Formula; Case; Method; Remark; ¹⁷O QCC (C_Q) [MHz]; Quadrupolar asymmetry parameter ηQ
amorphous indium gallium zinc oxide with an atomic ratio of In:Ga:Zn = 10:1:1; "O atom (bonded to 3 In and 1 Zn; 3.02 Å from the defect) at an O vacancy holding two H (charge 0; as two H on metals; the missing O was bonded to 2 Ga and 1 Zn; nearest metals Ga at 1.6 Å, Ga at 2.1 Å, Zn at 2.1 Å, Ga at 3.2 Å and In at 3.5 Å)"; r2SCAN; "such values missed their lab check; a learned potential made the glass; includes a lasting rearrangement of the glass"; 2.82; 0.16
amorphous InGaZnO4 (cooled at 3 K/ps); "O atom (bonded to 1 In, 2 Ga and 1 Zn; 3.23 Å from the defect) at an O vacancy holding one H (charge -1; as H on metal; the missing O was bonded to 2 Ga and 2 Zn; nearest metals Ga at 1.6 Å, Zn at 1.7 Å, Zn at 2.0 Å, Ga at 2.5 Å and Zn at 3.4 Å)"; r2SCAN; "such values missed their lab check; a learned potential made the glass; it may ionize in a larger cell; metals trap two of the electrons, and in HSE06 such forms are almost never as stable as charge +1"; -3.25; 0.71